Calculated properties

Formula  Space group  System  Theory  Remark  Result
EuBe2Si2O7  Pmn21  -  PBE+U  -  net magnetic moment μ 0.58 μB per atom
Ga2MnGeTe5  P3m1  -  rev-vdW-DF2  -  volume per atom 26.5 Å^3/atom
Pb2BiNbO6  P4/mmm  -  DFT-PBEsol  -  density 9.005 g/cm^3; avg. NN distance r_NN 2.224 Å; length of lattice vector a 4.217 Å; lattice constant c 8.422 Å; mean bond length between the Nb site and its 2 nearest neighbours 1.917 Å
PbSiBi2  R3m  -  DFT-PBE  -  average DOS within approximately ±0.2 eV of the Fermi level 0.481 states/eV per atom
Si5C4Ge  Imm2  -  DFT-r2SCAN  -  average DOS within approximately ±0.2 eV of the Fermi level 0.074 states/eV per atom
Ni3CuAl2  P-6m2  -  DFT (LDA)  -  volume per atom 11.1 Å^3/atom
ScInN2  R-3m  -  DFT-r2SCAN  -  Debye temperature from elastic wave velocities 612.3 K
In2SeS  -  two-dimensional (2D) nanosheet, +1.2% uniaxial strain along a shortest lattice vector  DFT-PBE  doubtful  E_vac − E_VBM 6.13 eV